First-principles data

- hydroxylated α-Al2O3(0001), with 15.3 bridging OH per nm², Al atom (in C2H6AlO; bonded to O and C, and to 2 O of the surface) of the adsorbed product of the step O-AlEt2* + H2O → O-AlEt(OH)* + C2H6 (earlier: AlEt3 monomer binds at O-H and loses Et as C2H6), coverage 0.73 per nm²: HSE06 ΔSCF on r²SCAN+rVV10 geometries (remark: its lab check passed, but had no case like this; its calibration, in a metal, may not carry over; the product may have lower forms) Al 2p3/2 core-electron binding energy (CEBE) from the adsorbate-free substrate's vacuum level on a scale anchored to one measured line 77.46 eV